First-principles data

| compound | symmetry | system | theory | remark | result |
|---|---|---|---|---|---|
| tetragonal lead(II) titanate | - | tin replacing lead | HSE06 hybrid DFT | - | maximum stable charge state 2 e; q_min (lowest stable charge state) 0.00 e |
| SnO2 (P42/mnm) with Se on 2.08% of the O sites (1.1×10²¹ cm⁻³) | - | periodic array of neutral dopants, at the undoped r2SCAN lattice, site symmetry m, no spin-orbit coupling | HSE06 on r²SCAN geometries | not checked against measurements; another form is close in energy, and other methods may prefer it; other states lie between the host-like edges | computed minimum filled-to-empty band gap E_gap of the doped material across the Brillouin-zone sampling points 2.025 eV |
| H-covered Ge(001)-2×1 | - | reaction C (second layer) + Ge (top layer) → C (top layer) + Ge (second layer) (direct exchange between the top two layers; the two bonded atoms swap places directly, with no adatom or vacancy to help), surface cell area 2.56 nm² | HSE06-D3(BJ)//r²SCAN+rVV10 | not checked against measurements; a structure isn't fully relaxed; the path was followed in a higher electronic state | energy barrier 2.77 eV; reverse reaction barrier 3.73 eV; overall activation energy, largest rise from any state to a later one 2.77 eV |
| gas-phase dissociative electron attachment e⁻ + GaCl(NMe2) → GaCl⁻ + NMe2 | - | - | PBE0-D3(BJ)//ωB97X-D3(BJ) | not checked against measurements | thermodynamic energy threshold E_thr at 0 K 0.54 eV |
| monoclinic hafnium fluoride (HfF4) | C2/c | - | rev-vdW-DF2 | not checked against measurements; has imaginary modes | ΔfH at T = 298 K, harmonic, referenced to Hf(s) + F2(g) at p(F2) = 1 bar -3.831 eV/atom |
| a-ZrO2 | - | one Kr atom, at one cell's limiting aperture, a ring window of 5 Zr and 5 O atoms, centered 1.12 Å from the closest atom of the undeformed glass, nearest contact Kr–O 2.48 Å | r²SCAN+rVV10 | not checked against measurements; a learned potential made the glass; bonds of the glass change; one of the path's saddles is unconfirmed, so the barrier may be too low; a lower path may be missing | bottleneck energy of the easiest permeation path through the glass, relative to the permeant in vacuum 5.92 eV; energy barrier for diffusion along the easiest path through the glass (highest point minus lowest-energy site) 4.31 eV; zero-point energy correction to the permeation barrier 0.03 eV |
| α-cristobalite SiO2(101) with 4.9 single silanols per nm² | - | surface O atom (bonded to H and Si, and to Ga of the adsorbate; donating an H bond to O; 0.1 Å below the adsorbate-free surface's top heavy atom) beside the adsorbed product of the step O-GaEt2* + H2O → O-GaEt(OH)* + C2H6 (earlier: GaEt3 binds at O-H and loses Et as C2H6), coverage 0.61 per nm² | r²SCAN+rVV10 | the product may have lower forms | bonded O–H distance 0.97 Å; bonded O–Si distance 1.68 Å; O–Ga bond length to the adsorbate 2.16 Å; H···O distance of the donated hydrogen bond 2.30 Å |
| reaction CF3COOH(g) + e⁻ → CF3(g) + HOCO⁺(g) + 2e⁻ | - | parent molecule: trifluoroacetic acid | r²SCAN-D4//ωB97X-D3(BJ) | - | thermodynamic energy threshold E_thr at 0 K 11.71 eV |
| MnP-type NiSi(010) / one sheet of graphene / MnP-type NiSi(010) junction | - | layers from the bottom up, 3:16:3 surface unit cells, at most 1.9% strain, close-packed rows turned 10° then 10° layer by layer, zigzag rows for the sheet | r²SCAN + Landauer transport | this method missed its lab check on sharp joins of pure metals; an idealized interface; may not be converged; a lower structure may exist | area-specific resistance 4.69 fΩ m²; average probability of electron reflection 72.5 %; G/A (Landauer) 0.1545 ×10¹⁵ S/m² |
| second intermediate in the aqueous cleavage of the Si-Si bond of Si(SiH3)2(OH)-SiH3 (a cluster model of silicon) by F⁻ | - | 6 further explicit waters, etchant at 1 mol/L, associative path; at this point: with the bond broken and a new group on the center | ωB97M-V/SMD//B3LYP-D4 | - | IAO atomic charge at the Si centre 1.10 e; charge of the departing Si atom in the intrinsic atomic orbital basis -0.18 e; Wiberg bond index of the newly formed Si–F bond 0.59 |
| hydroxyl-terminated monoclinic HfO2(-111) with 2.3 terminal and 2.3 bridged OH per nm² | - | band of the symmetric C-H stretch of CH3 bonded to Si (the lower in wavenumber of 2 such; one mode per cell) at the reacting site after the step O-H* + SiMe2(NMe2)2 → O-SiMe2(NMe2)* + HNMe2, 1.3 nm² supercell | DFT (PBEsol) | not checked against measurements; the product may have lower forms | IR intensity per cell with the field normal to the surface 0.3 km/mol |
| reaction 3 Rh(acac)(CO)2(g) + 8 SiH2I2(g) → Rh3Si4(s) + 4 SiI4(g) + 3 CH3CCH(g) + 3 CH2CO(g) + 6 CO(g) + 13/2 H2(g) + 3 H2O(g) | - | acac: acetylacetonate | ωB97M(2) with measured sublimation enthalpies and rev-vdW-DF2's formation energy of the solid | the same calculation in ωB97M-V missed its lab check | enthalpy change of the reaction at 298 K 5.13 eV |
| amorphous InGaZnO4 | - | In atom (bonded to 6 O; 3.05 Å from the defect) at interstitial H (charge +1; as a hydroxyl; nearest metals Zn at 2.4 Å, Ga at 2.5 Å, In at 2.8 Å, In at 2.9 Å and Zn at 2.9 Å) | r2SCAN meta-GGA | such values missed their lab check, which had only other elements; a learned potential made the glass; includes a lasting rearrangement of the glass; the sign means little, as η is near 1 | ¹¹⁵In nuclear quadrupole coupling constant (C_Q) -135 MHz; asymmetry parameter of the nuclear quadrupole interaction 0.90 |
| gaseous RhCp(SMe2) | - | name: (cyclopentadienyl)(dimethyl sulfide)rhodium | B2GP-PLYP-D3(BJ)//ωB97X-D3(BJ) | not checked against measurements; a ground state's spin is unsure | vertical ionization energy 5.95 eV; ionization energy (adiabatic) 5.64 eV; adiabatic electron affinity (AEA) 0.99 eV |
| W adsorbed on free-standing single-layer 2H-MoTe2 | - | - | HSE06 hybrid DFT | the same atoms are lower as another defect; not checked against measurements | defect formation energy in the neutral charge state, with the W chemical potential set by bcc W 6.58 eV |
| gas-phase dissociation InMePh⁺ → InPh + CH3⁺ | - | - | ωB97M-V//ωB97X-D3(BJ) | not checked against measurements | dissociation energy at 0 K 5.05 eV |
| clean W(110) surface | - | (cyclopentadienyl)tris(dimethylamido)hafnium adsorbed on a full inhibitor layer of C6H6 (bound by C6H6 → C6H5* + ½ H2; 2.7 per nm²), 1.48 nm² surface unit cell | transition-state theory on r²SCAN+rVV10 | not checked against measurements; with estimated vibrations | molecular desorption activation energy from the local Arrhenius slope at 250 °C 0.80 eV; log10(A_des / s⁻¹) for molecular desorption at 250 °C 19.1; log10 k_des (k_des in s⁻¹) for desorption of the intact molecule at 150 °C 9.6; log10 k_des (k_des in s⁻¹) for desorption of the intact molecule at 250 °C 11.4; log10 k_des (k_des in s⁻¹) for desorption of the intact molecule at 350 °C 12.6 |
| Si0.5Ge0.5(100)-(2×1), with one Cl on each dimer atom | - | etch step (*Si)SiCl3 + HCl(g) → *SiH + SiCl4(g) (HCl breaking the last Si-Si back bond; once the site has reacted with 2 Cl2), 1.22 nm² cell | rev-vdW-DF2//r²SCAN+rVV10 | not checked against measurements; includes the strain of a crowded layer; one random arrangement of the alloy; other bonds change too | energy of the separated products relative to the separated reactants -2.56 eV; reaction energy before product desorption, relative to the separated reactants -2.84 eV; E_des of the gaseous product 0.28 eV |
| clean Ru(0001) surface | - | reaction HfCp2Cl2 → Hf(C5H5)2Cl* + Cl* (HfCp2Cl2 = dichlorobis(cyclopentadienyl)hafnium) at a full inhibitor layer of acetic acid (bound by AcOH → C2H3O2* + ½ H2; 7.6 per nm²), supercell area 1.57 nm², p_gas = 10 Pa | transition-state theory on optB88-vdW//r²SCAN+rVV10 | not checked against measurements; a surface atom is drawn up, over an unknown barrier; an inhibitor lifts off the surface, over an unknown barrier; from a constrained structure, not a true saddle; includes a rearrangement of the surface; the final products' energy is unknown; the inhibitors move aside, over an unknown barrier; with estimated vibrations | log10 of the site-normalized net reaction rate in s⁻¹ at 150 °C, with competing channels neglected -39.6; log10 of the site-normalized net reaction rate in s⁻¹ at 250 °C, with competing channels neglected -32.4; log10 of the site-normalized net reaction rate in s⁻¹ at 350 °C, with competing channels neglected -27.6 |
| amorphous indium-zinc oxide (1:1 In:Zn) | - | O atom (of a hydroxyl; neighbours Zn at 2.04 Å (which has 4 O), Zn at 2.05 Å (4 O), In at 2.24 Å (6 O); H at 0.970 Å; 0.97 Å from the defect) at interstitial H (charge +1; as a hydroxyl; nearest metals Zn at 2.5 Å, Zn at 2.5 Å, In at 2.8 Å, In at 2.9 Å and In at 3.1 Å) | LAK with a full core hole on r²SCAN geometries | such values missed their lab check; a learned potential made the glass | O K-edge absorption onset shift relative to the same atom without the defect 2.06 eV; O K-edge XANES centroid shift (same atom, with defect minus without) 1.18 eV |
| Re substituting for Mo at the Σ5 (310)[001] symmetric tilt grain boundary in bcc Mo | - | Re boundary coverage Γ = 1/(0.31 nm²), extension normal to the boundary at 0 K with the in-plane lattice clamped, bicrystal with 52 sites, least width 5.2 Å and 13 Å between adjacent boundaries | r2SCAN meta-GGA | not checked against measurements; usually a few % past an instability | ideal tensile strength (maximum normal stress) 27.8 GPa |
| ZrO2 (polar orthorhombic Pca2₁) doped with Ca on 3.12% of the cation sublattice and charge-balanced by vacancies on 1.56% of O sites | - | -1% biaxial strain relative to the polar phase's (001) plane, lowest-energy orientation for this phase, one Zr31CaO63 SQS cell | DFT (PBEsol) | not checked against measurements | minimum pseudocubic lattice parameter 5.004 Å; intermediate pseudocubic lattice parameter 5.125 Å; long-axis lattice parameter of the pseudocubic cell 5.206 Å |
| cubic iridium (Ir) | Fm-3m | complex of substitutional Ti_Ir with off-centre O_Ir, 108-site supercell, pair separation 1.87 Å, lattice-site separation 2.72 Å, 2 common host neighbors, O coordinated by 2 Ir | r2SCAN meta-GGA | this method missed its lab check on indium's pairs in Cu and Ag; may include binding to the vacancy beside O; the interaction reaches far, so further shells and periodic images may matter | binding energy (positive for attraction) 0.824 eV |
| amorphous indium-zinc oxide (1:5 In:Zn) | - | O atom (bonded to 1 In and 3 Zn; 3.31 Å from the defect) at an O vacancy holding two H (charge +2; as one H on metal and a hydroxyl; the missing O was bonded to 3 In; nearest metals In at 2.1 Å, In at 2.2 Å, In at 2.9 Å, Zn at 3.5 Å and In at 3.6 Å) | LAK on r²SCAN geometries | such values missed their lab check; a learned potential made the glass | C_Q (e²qQ/h) of ¹⁷O 3.35 MHz |